DFT results

Compound, Space group, Theory, Remark, Enthalpy of formation [eV atom⁻¹]
Nb3MoCo8, No. 115, DFT (PBE), -, -0.11
ordered Mg0.5Zn0.5H2O2, No. 10, r²SCAN+D3(BJ), doubtful: it includes the strain energy of another functional's geometry, -1.61